Computed values

r2SCAN+rVV10 gives P63/mmc Zr(0001) on a Cc Cu2SiSe3(010) substrate a shortest film–substrate distance of 2.56 Å and an interfacial dipole energy of -0.443 eV.
r2SCAN+rVV10 gives P-3m1 Ta2C(0001) on a Pnma Co2Si(101) substrate, fit 4 an ideal work of separation (W_sep) of 5.86 J/m², a shortest film–substrate distance of 2.30 Å and an interfacial contact potential of 0.0690 eV.
r2SCAN+rVV10 with HSE06 band edges predicts that P63/mmc Co(0001) on P63mc ZnO(0001)A (remark: this method failed a lab check: a barrier's change between two metals on one substrate) has an electron barrier height of 0.592 eV and a hole barrier height of 1.93 eV.
r2SCAN+rVV10 with HSE06 band edges predicts that monolayer WSe2 on Cu(100) (remark: this method failed a lab check: a barrier's change between two contacts, against spectra) has an electron barrier height of 0.717 eV and a hole barrier height of 1.03 eV.
r2SCAN+rVV10 with HSE06 band edges gives P63/mmc WS2(0001) covered by Pm-3m Ti3InN(110) (remark: this method failed a lab check: a barrier's change between two metals on one substrate) an electron barrier height of 0.581 eV and a hole barrier height of 0.923 eV.
HSE06 with r2SCAN's spin-orbit shift predicts that monolayer PtSTe stacked on monolayer W0.5Mo0.5S2 has a theoretical band gap Eg of the bottom layer of 2.05 eV and a theoretical band gap Eg of the top layer of 1.23 eV.
r2SCAN+rVV10 gives P6222 TaGe2(0001) on an I4/mmm VNi3(001) substrate, fit 3 an ideal work of separation (W_sep) of 4.63 J/m², a shortest film–substrate distance of 2.33 Å and an interfacial contact potential of -0.352 eV.
r2SCAN+rVV10 with HSE06 band edges gives P21/m Zn3Mo2O9(001) covered by Pm-3m NiAl(111) (remark: this method failed a lab check: a barrier's change between two metals on one substrate) an electron barrier height of 1.18 eV and a hole barrier height of 3.23 eV.
r2SCAN+rVV10 gives Fm-3m Mg2Ge(111) on a Fdd2 Ba3P4(010) substrate an ideal work of separation (W_sep) of 0.657 J/m², a shortest film–substrate distance of 2.50 Å and an interfacial dipole energy of 0.641 eV.
r2SCAN+rVV10 with HSE06 band edges gives R-3 CrBr3(0001) on top of Fm-3m SrSe(100) a valence band lineup (film measured from the substrate) of -2.21 eV and a conduction band lineup (film measured from the substrate) of -2.15 eV.
r2SCAN+rVV10 with HSE06 band edges gives P4/mmm Sr2Nb5O9(001) on I4/mmm SrO2(001) (remark: this method failed a lab check: a barrier's change between two metals on one substrate) an electron barrier height of 3.22 eV and a hole barrier height of 1.49 eV.
r2SCAN+rVV10 gives P63/mmc C(0001) on a R-3 MgPdF6(0001) substrate (remark: this method failed a lab check: work of separation) an ideal work of separation (W_sep) of 0.645 J/m².
r2SCAN+rVV10 with HSE06 band edges gives R-3m NaScO2(10-14) covered by Fm-3m Ag(110), fit 2 (remark: this method failed a lab check: a barrier's change between two metals on one substrate) an electron barrier height of 2.54 eV and a hole barrier height of 3.25 eV.
r2SCAN+rVV10 with HSE06 band edges predicts that R-3c RhF3(01-12) on top of C2/m MgV2O6(001) has a valence band lineup (film measured from the substrate) of 0.256 eV and a conduction band lineup (film measured from the substrate) of -0.523 eV.
r2SCAN+rVV10 with HSE06 band edges gives P-1 Ca2V2O7(100) on top of R-3c AlF3(01-12) a valence band lineup (film measured from the substrate) of 3.03 eV and a conduction band lineup (film measured from the substrate) of -3.21 eV.
DFT-r2SCAN predicts that Bi1 Lu1 O6 Sr2 (P21/c) has a minimum coincidence cell area A_min on Ge(001) (misfit ≤ 2%) of 241 Å² and an in-plane strain for the best simple epitaxial match to the germanium (001) substrate of 3.9 %.